First-principles data

- triclinic ordered Hf0.5Zr0.5S0.5SeTe0.5 (P1, #1): r²SCAN+rVV10 (remark: doubtful: the gap is so narrow that the bands may be crossed or inverted) calculated energy gap 0.06 eV
- Heusler Co2MnSb (Fm-3m), at 6 GPa: DFT-LDA volume 12.2 A^3/atom